DFT results

Crystal	Space group	Case	Method	Remark	Result
Li₅HF₄	R3̄m	O(F) defect (site 1 of 2), 1 out of 16	r2SCAN	-	calculated widest gap near the Fermi level 5.598 eV; calculated gap between filled and empty levels 0.141 eV
ordered Si₀.₅Ge₀.₅	R3m	V(Si) (q = 0) defect (site 5 of 8), 48-atom simulation cell, Si-rich chemical potentials	HSE06	doubtful: it includes the strain energy of another functional's geometry	formation energy 3.38 eV
ordered Hf₀.₇₅Ti₀.₂₅SSe	Pm	-	HSE06+D3	-	volume 23.4 Å³/atom
Sc₂Ag₂SnS₆	C2/m	(010) facet, 11.2 Å thick film	HSE06	-	calculated smallest direct gap 1.994 eV
IrRh₃Cu₃	P6₃/m	-	r2SCAN+SOC	-	density of states within about 0.4 eV of the Fermi level 0.976 states/eV per atom
EuCo₂P₂	I4/mmm	Ru(Co) defect, 1 out of 10	r2SCAN	doubtful: it relaxed to a cell whose proportions differ from the given one's by over 8%	density of states within about 0.4 eV of the Fermi level 0.973 states/eV per atom; spin polarisation near the Fermi level 59.03 %; net spin moment of the cell 39.59 μB; largest spin moment on one atom 6.804 μB
YIrZn	Cmcm	-	OFR2	-	density of states within about 0.4 eV of the Fermi level 0.480 states/eV per atom
La₂Pt₃AgGe₄	P4̄m2	-	r2SCAN	-	lattice constant a 4.416 Å; lattice constant c 10.15 Å
ordered LiBa₀.₅Sr₀.₅Bi	P3̄m1	(112̄0) facet, 9.9 Å thick film	PBEsol	-	ionization energy 3.30 eV
Sn2Ge11Si3	Pm	-	HSE06	-	formation energy 0.05 eV/atom
BaPdRhGe₂	I4̄m2	In(Pd) defect, 1 out of 5	SG4	-	density of states within about 0.4 eV of the Fermi level 0.631 states/eV per atom
Zn₄O₃S	I4̄2m	(100) facet, 7.2 Å thick film	HSE06	-	calculated smallest direct gap 1.195 eV
SrCa₃Pt	Pm3̄m	Ag(Pt) defect, 12.5% Ag substitution	r2SCAN	-	density of states within about 0.4 eV of the Fermi level 0.675 states/eV per atom
LaPd₄In₂	I4/mmm	-	HSE06	doubtful: it includes the strain energy of another functional's geometry	formation energy -0.89 eV/atom
ScHfPt₄Si₂	Amm2	Ge(Si) defect (next to 3 Hf and 6 Pt), 12.5% Ge substitution	r2SCAN	-	density of states within about 0.4 eV of the Fermi level 0.305 states/eV per atom
MoSi₇C₈	I4̄m2	C(Si) (q = 0) defect (site 2 of 2), vs. pure elements, 32 atoms/cell	r2SCAN	-	formation energy 4.61 eV